With our DFT code (r2SCAN, Freysoldt), we obtain for HfO2 with an O vacancy on a threefold site next to Mg (Δμ(O) = −3 eV) (remark: Fermi level 2 eV below the conduction edge) a formation energy E_f of 2.02 eV. With VASP (PBEsol, Makov-Payne), we obtain for fourfold F in ZrO2 at Δμ(O) = −2 eV (remark: Fermi level 2 eV below the conduction edge) a formation energy E_f of -0.213 eV.